## amorphous In-Ga-Zn oxide (In:Ga:Zn = 1:3:2), Ga atom (bonded to 5 O; to 4 O without the defect; 3.64 Å from the defect) at an O vacancy (charge 0; the missing O was bonded to 2 In and 1 Ga; nearest metals Ga at 1.6 Å, In at 1.7 Å, In at 2.2 Å, Zn at 2.7 Å and Ga at 2.7 Å)
r2SCAN results
remark: not checked against measurements; a learned potential made the glass; with the core hole its sign may differ
initial-state Ga 1s core-level shift (CLS) from the mean Ga binding energy in the defect-free film: 0.36 eV
initial-state Ga 1s core-level binding energy shift relative to the same atom in the defect-free structure: 0.14 eV

## amorphous InGaZnO4 of low density (5.53 g/cm³), Ga atom (neighbours O at 1.84, 1.85 and 1.89 Å; H at 1.58 Å; nearest metal Zn at 3.01 Å; 1.58 Å from the defect) at an O vacancy holding one H (charge -1; as H on metal; the missing O was bonded to 2 In and 1 Ga; nearest metals Ga at 2.0 Å, In at 2.6 Å, In at 2.9 Å, Ga at 2.9 Å and Zn at 3.3 Å)
r2SCAN results
remark: not checked against measurements; a learned potential made the glass; metals trap two of the electrons, and in HSE06 such forms are almost never as stable as charge +1; without the cell's charged background, about 0.2 eV higher per unit of positive charge; with the core hole its sign may differ
initial-state Ga 1s core-level shift (CLS) from the mean Ga binding energy in the defect-free film: -0.04 eV
initial-state Ga 1s core-level binding energy shift relative to the same atom in the defect-free structure: 0.26 eV

## a-In–Ga–Zn–O with cation ratio In:Ga:Zn = 3:1:2, Ga atom (bonded to 4 O; 3.40 Å from the defect) at an O vacancy (charge 0; the missing O was bonded to 4 In; nearest metals In at 1.7 Å, In at 2.1 Å, In at 2.2 Å, In at 2.4 Å and Ga at 3.4 Å)
r2SCAN results
remark: not checked against measurements; a learned potential made the glass; includes a lasting rearrangement of the glass; with the core hole its sign may differ
initial-state Ga 1s core-level shift (CLS) from the mean Ga binding energy in the defect-free film: -0.07 eV
initial-state Ga 1s core-level binding energy shift relative to the same atom in the defect-free structure: 0.00 eV

## amorphous Ga-Zn oxide (Ga:Zn = 1:1), Ga atom (bonded to 4 O; 3.62 Å from the defect) at interstitial H (charge -1; as a hydroxyl; nearest metals Zn at 2.5 Å, Ga at 2.6 Å, Zn at 2.6 Å, Zn at 2.6 Å and Zn at 2.6 Å)
r2SCAN results
remark: not checked against measurements; a learned potential made the glass; it may ionize in a larger cell; metals trap two of the electrons, and in HSE06 such forms are almost never as stable as charge +1; includes a lasting rearrangement of the glass; without the cell's charged background, about 0.2 eV higher per unit of positive charge; with the core hole its sign may differ
initial-state Ga 1s core-level shift (CLS) from the mean Ga binding energy in the defect-free film: 0.11 eV
initial-state Ga 1s core-level binding energy shift relative to the same atom in the defect-free structure: 0.01 eV